Si dangling bond (backed by two Si and one O) with P in place of the Si near the interface of SiO2 on Si0.75Ge0.25(001) strained to Si, Si₀.₇₅Ge₀.₂₅ side of interface 2, d = 0.8 Å
functional: HSE06
remark: one site in one model; not checked against measurements
passivation reaction energy (negative if exothermic) exchanging atoms with black P and Si (Fermi level at mid-gap of Si0.75Ge0.25): -0.27 eV